ordered PtS1.6Se0.4 (P-3m1) was studied in LDA, where its m_e* equals 0.26 m₀. CO2-III (Cmce) was studied in rVV10, where its m_e* equals 0.71 m₀. Within GGA-PBEsol, YCuF6 (R-3) (remark: doubtful) is found to have a m_e* of 1.88 m₀. C9H5N (P-1) (-1.5% biaxial strain in the (010) plane) was studied in HSE06+D3(BJ) (remark: doubtful), where its m_e* equals 1.28 m₀. CaSe2O5 (C2/c) was studied in vdW-DF (remark: doubtful), where its m_e* equals 1.73 m₀. C10H6Te2 (P-1) (-3.6% biaxial strain in the (001) plane) was studied in rVV10, where its m_e* equals 1.30 m₀. IrTeBr (R3m) was studied in HSE06, where its m_e* equals 0.57 m₀. Within r²SCAN, Ba2SrBr6 (P-62m) is found to have a m_e* of 0.54 m₀. C5H4P2O3Se2 (P-1) (at 2 GPa) was studied in rVV10, where its m_e* equals 2.13 m₀. 15R-ZnS (R3m) (-0.75% uniaxial strain along [0001]) was studied in HSE06, where its m_e* equals 0.20 m₀. Measurements on unstrained ZnS (hexagonal (C6v)) find an electron mass of 0.28 m_e (single crystal). Within rMGGAC, KSbTe2 (R3m) is found to have a m_e* of 0.21 m₀. Within GGA-PBEsol, C14H18Br2At2N2 (P-1) (at 3 GPa) (remark: doubtful) is found to have a m_e* of 3.67 m₀. Mg6Te5Se (C2/m) (-2.4% uniaxial strain along [010]) was studied in HSE06, where its m_e* equals 0.23 m₀. Ba3Bi2P4 (C2/c) was studied in GGA-PBEsol, where its m_e* equals 0.56 m₀. Within TASK, SnPbMg2Se2Te2 (P3m1) is found to have a m_e* of 0.49 m₀. ordered Sc0.25Al0.75N (R3m) (-1.5% biaxial strain in the (11-20) plane) was studied in r²SCAN (remark: doubtful), where its m_e* equals 1.11 m₀.